Al₄NP₃ [Amm2] / GFN1-xTB (tight binding) / Debye temperature from elastic wave velocities: 474.1 K
GaScSe₃TeZn [P1] / PBEsol / Debye temperature from elastic wave velocities: 165.8 K